Simulation summary

According to r2SCAN, Li3Ce2MnS6 (C2/m) has a mean Li Bader volume of 3.9 Å³, a mean Ce Bader volume of 18.6 Å³, a mean Mn Bader volume of 12.1 Å³ and a mean S Bader volume of 30.6 Å³.
At the r2SCAN level, monoclinic IInO6Sr2 (C2/m) shows a mean Sr Bader volume of 16.8 Å³, a mean In Bader volume of 11.5 Å³, a mean I Bader volume of 12.5 Å³ and a mean O Bader volume of 14.2 Å³.
At the r2SCAN level, tetragonal MgMoRh2 (P4/mmm) shows a mean Mg Bader volume of 5.2 Å³, a mean Mo Bader volume of 13.3 Å³ and a mean Rh Bader volume of 20.1 Å³.
At the r2SCAN+rVV10 level, monoclinic C9H18N2O3S (P2_1) shows a mean C Bader volume of 7.8 Å³, a mean H Bader volume of 6.0 Å³, a mean O Bader volume of 16.9 Å³, a mean N Bader volume of 12.6 Å³ and a mean S Bader volume of 5.3 Å³.
At the r2SCAN+rVV10 level, triclinic C9H11NOS (P-1) shows a mean C Bader volume of 9.7 Å³, a mean H Bader volume of 6.2 Å³, a mean O Bader volume of 12.7 Å³, a mean N Bader volume of 13.0 Å³ and a mean S Bader volume of 31.6 Å³.
At the r2SCAN level, orthorhombic Ag3PS4 (Pmn2_1) shows a mean Ag Bader volume of 21.4 Å³, a mean P Bader volume of 10.8 Å³ and a mean S Bader volume of 24.2 Å³.
At the r2SCAN level, monoclinic LaO6Sr2Ta (C2/m) shows a mean Sr Bader volume of 17.4 Å³, a mean La Bader volume of 18.1 Å³, a mean Ta Bader volume of 9.0 Å³ and a mean O Bader volume of 15.0 Å³.
According to r2SCAN, monoclinic B4Nb3W (Pm) has a mean Nb Bader volume of 12.4 Å³, a mean W Bader volume of 14.4 Å³ and a mean B Bader volume of 9.3 Å³.
At the r2SCAN level, monoclinic Co2La3Sn4 (C2/m) shows a mean La Bader volume of 24.4 Å³, a mean Co Bader volume of 17.5 Å³ and a mean Sn Bader volume of 31.1 Å³.
At the r2SCAN level, cubic Cr3Si (Pm-3n) shows a mean Cr Bader volume of 10.5 Å³ and a mean Si Bader volume of 14.3 Å³.
According to r2SCAN, Ti20Se19 (P1) has a mean Ti Bader volume of 11.9 Å³ and a mean Se Bader volume of 24.2 Å³.
At the r2SCAN+rVV10 level, monoclinic C5H11KO8S (P2_1) shows a mean K Bader volume of 19.1 Å³, a mean H Bader volume of 4.0 Å³, a mean C Bader volume of 6.2 Å³, a mean O Bader volume of 15.3 Å³ and a mean S Bader volume of 5.1 Å³.
At the r2SCAN level, orthorhombic ClFrO4 (Pnma) shows a mean Fr Bader volume of 41.0 Å³, a mean Cl Bader volume of 5.5 Å³ and a mean O Bader volume of 18.0 Å³.
At the r2SCAN level, LiRhTiO4 (Imma) shows a mean Li Bader volume of 3.2 Å³, a mean Rh Bader volume of 12.0 Å³, a mean Ti Bader volume of 6.8 Å³ and a mean O Bader volume of 13.0 Å³.
At the r2SCAN level, monoclinic GeS5Y6 (C2/m) shows a mean Y Bader volume of 15.4 Å³, a mean Ge Bader volume of 32.3 Å³ and a mean S Bader volume of 27.6 Å³.
At the r2SCAN+U level, orthorhombic AmCe4O9 (Imm2) shows a mean Ce Bader volume of 16.0 Å³, a mean Am Bader volume of 19.6 Å³ and a mean O Bader volume of 13.6 Å³.